First-principles data

With HISS+SOC, we obtain for tetragonal LaAu₂Li₂ (I4/mmm) (under biaxial strain of +0.8% in the (001) plane) a computed bandgap energy of 0.00 eV. With HSE06 hybrid DFT, we obtain for orthorhombic Cs₂AuBi (Cmcm) (under biaxial strain of -3% in the (100) plane) a computed bandgap energy of 1.48 eV. Calculations on tetragonal Rb₂O₈IBr (I-4m2) (lattice fixed to that of Cs₂O₈IBr) with TPSS yield a computed bandgap energy of 2.87 eV. With HSE06 hybrid DFT, we obtain for rhombohedral MgHg₂ZnSe₄ (R3m) (lattice fixed to that of MgHg₂ZnS₄) a computed bandgap energy of 1.34 eV. Calculations on hexagonal UIrAl (P-62m) with HISS yield a computed bandgap energy of 0.00 eV. Calculations on monoclinic Co₃CuAl₄ (P2/m) (+3.6% axial strain along [001] at fixed cross-section) with DFT-LDA yield a computed bandgap energy of 0.00 eV. Calculations on Na2InBiI6 (R3) (+1% biaxial strain in the (0001) plane) with B3PW91 yield a computed bandgap energy of 2.71 eV. Calculations on ZnCrO2 (Cmmm) with LDA+U yield a computed bandgap energy of 0.73 eV.